{"formula": "CaSnO3", "sg": "R-3", "xc": "r2SCAN, quasi-harmonic to first order", "α_c (300 K, r²SCAN) [10⁻⁶/K]": 9.5}
{"formula": "Sc2GeN", "sg": "P63/mmc", "xc": "r2SCAN+rVV10, quasi-harmonic to first order", "α_c (300 K, r²SCAN) [10⁻⁶/K]": 5.5}